According to transition-state theory on RPBE//r2SCAN+rVV10, the reaction SnH2* → SnH* + H* (decomposition of an adsorbed fragment; the group's H moves to a surface Ge atom that is two bonds from its site) bridging the two atoms of one dimer (Ge and Ge) on otherwise clean Si(001)-2×1 with a top layer of Ge (2.36 nm² cell) (remark: r2SCAN+rVV10 missed its lab check on barriers) has a log10 of the rate constant of crossing the barrier in s⁻¹ (400 °C) of 9.3, a log10 of the rate constant of crossing the barrier in s⁻¹ (600 °C) of 10.1, a log10 of the rate constant of crossing the barrier in s⁻¹ (800 °C) of 10.5 and a log10 of the rate constant of crossing the barrier in s⁻¹ (1000 °C) of 10.8.

According to ωB97X-D3(BJ), gaseous SiHCl2OH has a dipole moment of 1.05 D.

At the RPBE on r2SCAN+rVV10 geometries level, ferroelectric orthorhombic (Pca2_1) Hf₀.₅Zr₀.₅O₂(111) sandwiched between short-circuited Pt(111) electrodes (6 cation planes thick, ordered alloy, fcc Pt strained to fit the film, abrupt single-domain model, polarization counted from cubic fluorite, with 1 O removed for each outermost cation at its top interface, polarized toward the top interface) (remark: not checked against measurements; an electrode reconstructed; the film became polar in the plane at an interface; an electrode reconstructed in the reference capacitor; includes any change in the interface's reconstruction) shows an energy change from the stoichiometric interface (relative to O2 at 0 K, uncorrected) of 2.91 eV per O removed.

According to PBEsol on r2SCAN geometries, Al in an interstitial position (Alᵢ) in Ta₄N₃ (I4/mmm, No. 139) (vacancy-ordered rock-salt structure) (remark: not checked against measurements) has a solution energy (against bulk Al) of 5.76 eV.

According to r2SCAN, an O vacancy with one H 2.3 Å away (charge 0; as H on metal; the missing O was bonded to 3 In and 1 Zn; the metals nearest to the vacant site are In at 1.9 Å, In at 2.0 Å, In at 2.7 Å, Zn at 2.7 Å and In at 3.4 Å) in a-InGaZnO (In:Ga:Zn = 5:1:3) (remark: not checked against measurements; a learned potential made the glass; the structure isn't a minimum in HSE06; this form is never the stable one in HSE06) has a standard deviation of the whole ESR pattern from In, Ga and H hyperfine splittings of 202.8 mT, a standard deviation of the whole ESR pattern from In, Ga and H hyperfine splittings (without the nucleus that adds most) of 128.2 mT and a participation ratio of the spin (as a share of a cell of about 170 atoms) of 0.059.

At the r2SCAN level, the 4H polytype of SiC (P6₃mc) with oxygen substituted for 2.78% of its carbon atoms (1.3×10²¹ dopants per cm³) (periodic array of neutral dopants, site beside 4 Si (quasi-cubic), at the undoped r2SCAN lattice, site symmetry m, no spin-orbit coupling) (remark: not checked against measurements; another form is close in energy, and other methods may prefer it; one dopant per cell can't show mixed charge states) shows a number of free carriers per dopant in the host's bands of 0.00.

At the r2SCAN with semicore states level, a Zn atom (bonded to 4 O at 1.91 to 2.40 Å) in amorphous gallium zinc oxide with an atomic Ga:Zn ratio of 1:5 (defect-free, quenched sample 5) (remark: such values missed their lab check; a learned potential made the glass) shows a quadrupole coupling C_Q of ⁶⁷Zn of 44.7 MHz.

According to HSE06, a C dopant on an O site (CO) in rutile tin dioxide (P4₂/mnm, No. 136) (charge +3, spin 1/2, about C1 symmetry, nucleus: Sn with 4 O at 1.96 to 2.12 Å and 1 C at 2.18 Å, 2.18 Å from the atom with the most spin) (remark: this charge is never the stable one; a lower, rearranged state exists; the isotropic part lacks core polarization) has an isotropic ¹¹⁹Sn hyperfine coupling a of -2644 MHz and an axial ¹¹⁹Sn hyperfine coupling b (A∥ = a + 2b) of -82.6 MHz.

At the r2SCAN on r2SCAN+rVV10 geometries level, an N atom (bonded to 2 H and C, and to Si of the surface; donating an H bond to O) of intact adsorbed (3-aminopropyl)triethoxysilane on amorphous SiO2 with 4.1 F per nm² (coverage 0.69 per nm²) (remark: one small patch, and a learned potential made the glass; the surface is metastable, as it has a lower form) shows a Bader charge of N (ground state) of -1.30 e, a Bader charge of N (with the core hole, counting its charge) of -1.29 e and an adsorbate's gain of Bader electrons with the core hole (which overstates the charge transfer) of 0.14.

At the BEEF-vdW on rescaled rev-vdW-DF2 geometries level, subsurface interstitial S under the W(100) surface (1.2 S atoms/nm², most stable site 2.15 to 4.3 Å deep) (remark: the same calculation in rev-vdW-DF2 missed its lab check on pure metals; a host atom moved far off its site) shows an absorption energy (S taken from gaseous H2S minus H2, negative if exothermic) of 3.15 eV and an energy relative to S on the surface of 6.13 eV.

At the r2SCAN level, an In atom (bonded to 5 O; to 4 O without the defect; 2.58 Å from the defect) at interstitial H (charge +1; as a hydroxyl; nearest metals In at 2.6 Å, In at 2.6 Å, In at 3.0 Å, In at 3.4 Å and In at 3.4 Å) in amorphous In-Ga oxide (In:Ga = 1:1) (remark: not checked against measurements; a learned potential made the glass; without the cell's charged background, about 0.2 eV higher per unit of positive charge; with the core hole its sign may differ) shows an initial-state In 1s binding-energy shift (relative to its element's mean in the defect-free film) of 0.10 eV and an initial-state In 1s binding-energy shift (relative to the same atom without the defect) of 0.03 eV.

At the PBE0-D3(BJ)//ωB97X-D3(BJ) level, the gas-phase dissociative ionization e⁻ + Hf(NH2)2(NMe2) → Hf(NH2)2 + NMe2⁺ (rearranged) + 2 e⁻ (remark: not checked against measurements; the spin-orbit correction may lower a closed shell slightly too much) shows a thermochemical threshold energy at 0 K of 9.74 eV.

According to r2SCAN+rVV10, a free-standing (110) film of 6 cation layers cut from rutile (P42/mnm) GeO2 (2×1 cell, bare, doped with 1 Si for Ge per 36 Å² cell, dopants in the middle layers) (remark: not checked against measurements) has a mean change on doping in the bond vectors of cation layer 1 (counted from the surface, mean of both faces) of 0.01 Å, a mean change on doping in the bond vectors of cation layer 2 (counted from the surface, mean of both faces) of 0.01 Å and a mean change on doping in the bond vectors of cation layer 3 (counted from the surface, mean of both faces) of 0.03 Å.

At the r2SCAN ΔSCF on r2SCAN+rVV10 geometries level, a surface Al atom (bonded to 3 O, and to Br of the adsorbate; 0.4 Å above the adsorbate-free surface's top heavy atom; one of 3 alike) beside intact adsorbed TiBr4 on Al₂O₃(0001) (α phase, clean surface) (coverage 0.73 per nm²) (remark: its lab check passed, but had no case like this; partly dissociated, with a bond stretched by over 18%; its calibration, in a metal, may not carry over) shows a core-level Al 2p3/2 binding energy (from the vacuum level of the adsorbate-free surface, calibrated to one measured line) of 78.94 eV.

At the PBEsol on rescaled r2SCAN geometries level, a pair of substitutional molybdenum (replacing ruthenium) and interstitial oxygen atoms in ruthenium (P6₃/mmc, No. 194) (96-site supercell, 1.89 Å apart, sharing no host neighbours, O beside 3 Ru) (remark: not checked against measurements) shows a binding energy (positive if they attract) of 0.318 eV.

At the HSE06 on r2SCAN+rVV10 geometries level, polar orthorhombic ZrO₂ (space group Pca2_1) with 6.25% of the cations replaced by Ca and 12.5% by Nb (stress-free, one quasi-random Zr26Nb4Ca2O64 cell) (remark: not checked against measurements) shows a calculated band gap (counting any defect levels) of 4.60 eV.

At the RPBE//rev-vdW-DF2 level, the reaction Hf(CH3)2(Cp)* → Hf(CH3)2* + (Cp)* on Si-terminated HfSi(210) (axes b < c < a) (remark: this method puts whole depositions too far uphill) shows a reaction energy (each species adsorbed separately) of 0.76 eV.

At the ωB97M-V/C-PCM//B3LYP-D4 with no outer waters level, the aqueous equilibrium [Ge(OH)4] + C7H6O3 ⇌ [Ge(C7H5O3)(OH)3(H2O)] (ligand, in any protonation state: salicylate) (remark: not checked against measurements, and ωB97M-V/SMD's mean absolute error on binding constants is 9.3 log units) shows a log10 of the equilibrium constant at 25 °C of -5.2.

At the r2SCAN + harmonic transition-state theory level, a regular Si-O bond near the interface of HfO2/nitrided SiO2 on Si(001) (1.4 Å into the amorphous SiO2 from interface 2, the first interface of SiO2 with HfO2, total charge 0, reaction: Si-O + H2 → Si-H + H-O) (remark: one path at one site in one model; an end point may not be fully relaxed; the path dips below its start; the reactants have a lower arrangement; only H's modes are counted, with one too many at the saddle; no tunnelling; not checked against measurements) shows a kinetic isotope effect on the forward rate, hydrogen over deuterium (at 125 °C) of 0.8 and a kinetic isotope effect on the forward rate, hydrogen over deuterium (at 400 °C) of 1.1.

At the PBEsol level, randomly distributed substitutional Ni on Ti sites in titanium disilicide (Fddd, No. 70) (11.9 per 100 lattice sites, or 36% of the Ti sites) shows a density of states at the Fermi level of 0.39 states/(eV atom).

At the PW6B95-D3(BJ)//ωB97X-D3(BJ) level, the gas-phase oxidative addition Ru(CH2CHCH2)2 + HCl → RuH(CH2CHCH2)2Cl (remark: the same calculation in ωB97M-V missed its lab check on transition metals' reaction enthalpies; a species has a lower, rearranged form) shows a reaction enthalpy at 298 K of -124.6 kJ/mol.

At the PBEsol on HSE06 geometries level, a Mo–Si defect pair (MoIn–SiIn) in bixbyite indium oxide (charge +2, spin 1, on the In site with 6 O at a mean 2.19 Å and the In site with 6 O at a mean 2.19 Å, about C1 symmetry, nucleus: In with 6 O at 2.15 to 2.37 Å, 3.3 Å from the atom with the most spin) shows a quadrupole coupling eQVzz/h of ¹¹⁵In of 190 MHz and a net spin on the atom (in its Voronoi cell) of 0.022 electrons.

According to LC-ωPBE-D3(BJ)/SMD//B3LYP-D4, Al–Sb bond cleavage in AlCl₂(H₂O)-SbH₂ (a cluster model of AlSb) by HBr in aqueous solution (3 further explicit waters, etchant at 1 mol/L, its parts already together, direct path with no adduct) (remark: this method missed its lab check; includes the metal's uptake of water; the metal may hold too few waters) has a Gibbs energy of the reactant complex relative to the separated reactants (25 °C) of 11.2 kJ/mol, a Gibbs energy of the first transition state relative to the separated reactants (H transfer, 25 °C) of 34.3 kJ/mol, a Gibbs energy of the intermediate relative to the separated reactants (with the bond whole and no new group other than water on the metal, 25 °C) of -62.2 kJ/mol, a Gibbs energy of the second transition state relative to the separated reactants (Al-Br forms and Al-Sb breaks, 25 °C) of -14.6 kJ/mol and a Gibbs energy of the product complex relative to the separated reactants (25 °C) of -70.0 kJ/mol.

At the HSE06-D3(BJ)//r2SCAN+rVV10 with a CCSD(T) cluster correction level, the etch step (*N)2(*NH)SiH + HF(g) + HF(g) → (*N)2(*NH)SiF + HF(g) + H2(g) (HF replacing H, with a second HF as the proton's relay) on β-Si3N4(0001) with 6.0 Si-H and 6.0 NH per nm² (1.50 nm² cell) (remark: not checked against measurements) shows a co-adsorption energy of both molecules before reaction (negative if bound) of -0.80 eV, a reaction energy (from the separated reactants to the separated products) of -1.52 eV, a reaction energy (from the separated reactants to the adsorbed products, before desorption) of -1.92 eV and a desorption energy of both gaseous products of 0.40 eV.